formula; symmetry; case; method; remark; ²⁹Si Fermi contact term [MHz]; anisotropic part b of the silicon-29 hyperfine interaction (where A∥ = a + 2b) [MHz]
diamond cubic Si; Fd3̄m; cobalt interstitial (Coᵢ), charge +1, spin 1, about Td symmetry, nucleus: Si with 4 Si at 2.36 to 2.39 Å and 1 Co at 2.74 Å, 2.74 Å from the atom with the most spin, mean of 6 alike; DD-PBE0 on HSE06 geometries; the isotropic part lacks core polarization; -7.85; -1.30
4H-SiC; P6₃mc; carbon-site fluorine (FC), 4H polytype, charge 0, spin 1/2, on the quasi-cubic site of C, about Cs symmetry, nucleus: Si with 3 C at 1.83 to 1.85 Å, with the most spin; DFT-HSE06; the isotropic part lacks core polarization; -111; -54.1
beta-Si₃N₄; -; defect pair of an oxygen interstitial and an oxygen interstitial (Oᵢ–Oᵢ), charge -1, spin 1/2, about C1 symmetry, nucleus: Si with 4 N at 1.72 to 1.74 Å, 2.61 Å from the atom with the most spin; DD-PBE0 on HSE06 geometries; the isotropic part lacks core polarization; -54.8; -5.03